Computed values

| crystal | space group | case | method | remark | result | measured |
|---|---|---|---|---|---|---|
| MgBi2TiO6 | R3 | +1.6% biaxial strain in the (0001) plane, other dimensions held | LDA | doubtful | hole effective mass m<sub>h</sub>* harmonically averaged over directions 1.478 m0 | - |
| ordered Ge<sub>0.5</sub>Si<sub>0.5</sub>O<sub>2</sub> | I-4, #82 | (110) biaxial strain, ε = +2.4% | GGA-PBEsol | doubtful | hole effective mass m<sub>h</sub>* harmonically averaged over directions 4.872 m0 | - |
| ordered Mo<sub>0.5</sub>W<sub>0.5</sub>S<sub>2</sub> | - | nanosheet, uniaxially strained in-plane by +4.5%, normal to a shortest lattice vector | GGA-PBE | - | hole effective mass m<sub>h</sub>* harmonically averaged over directions 2.008 m0; elastic strain energy 21.50 meV atom⁻¹; uniaxial stress (tension positive) 5.149 N/m | - |
| GeHfO<sub>4</sub> | P2<sub>1</sub>, #4 | - | GGA-PBE | doubtful | hole effective mass m<sub>h</sub>* harmonically averaged over directions 2.897 m0 | - |
| Sr<sub>2</sub>ZrPbO<sub>6</sub> | P4/mmm, #123 | - | GGA-PBEsol | doubtful | hole effective mass m<sub>h</sub>* harmonically averaged over directions 1.206 m0 | - |
| Cs<sub>2</sub>Y<sub>2</sub>S<sub>3</sub>O | Pm, #6 | - | MS2 | doubtful | hole effective mass m<sub>h</sub>* harmonically averaged over directions 0.750 m0 | - |
| Hf<sub>2</sub>SnGeO<sub>8</sub> | Cmmm, #65 | - | mBJ | - | hole effective mass m<sub>h</sub>* harmonically averaged over directions 2.148 m0 | - |
| Ga2O3 | Pbcn | -1.2% biaxial strain in the (001) plane | GGA-PBEsol | doubtful | hole effective mass m<sub>h</sub>* harmonically averaged over directions 1.803 m0 | - |
| BaPbZr<sub>2</sub>O<sub>6</sub> | Pmm2, #25 | uniaxial [001] strain of +3%, laterally clamped | vdW-DF | doubtful | hole effective mass m<sub>h</sub>* harmonically averaged over directions 1.892 m0 | - |
| tungsten triselenide (WSe<sub>3</sub>) | P4/ncc, #130 | (001) biaxial strain, ε = -3% | PBE+D3(BJ) | doubtful: the gap is so narrow that the bands may be inverted | hole effective mass m<sub>h</sub>* harmonically averaged over directions 1.070 m0 | - |
| titanium(IV) oxide-II | Pbcn, #60 | - | PW91 | - | hole effective mass m<sub>h</sub>* harmonically averaged over directions 1.528 m0 | TiO2 (anatase, I41/amd): hole mass = 0.8 m_e (298 K) |
| CaBaTi<sub>2</sub>O<sub>6</sub> | P4/mmm, #123 | - | PBEsol+U | doubtful | hole effective mass m<sub>h</sub>* harmonically averaged over directions 1.134 m0 | - |